{"compound": "Cu4Al2InGaO8", "space_group": "C2/m", "method": "SOGGA", "remark": "doubtful: it includes the strain energy of another functional's geometry", "energy relative to the composition-weighted average of Cu2AlGaO4 and Cu2AlInO4 in their P2/m forms [meV per atom]": 13.78}
{"compound": "HfTa5C6", "space_group": "P4/mmm", "system": "neutral C vacancy (site 4 of 4), 48-atom cell, from the pure elements", "method": "LDA", "remark": "doubtful: it includes the strain energy of another functional's geometry", "E_f [eV]": 0.69}
{"compound": "Y3C2 (11-20)", "space_group": "P-3m1", "system": "5.4 Å thick film", "method": "PET-MAD-S 1.6 (machine-learned potential)", "surface formation energy [J m⁻²]": 1.67}
{"compound": "KAuCdS2 (010)", "space_group": "P2/c", "system": "5.3 Å thick film", "method": "SCAN+rVV10", "E_vac − E_VBM [eV]": 4.99}